Simulation summary

formula  space group  case  functional  calculated band gap [eV]
Zr2MnCu(110) surface  P4/mmm  9.0 Å thick  TASK  0.0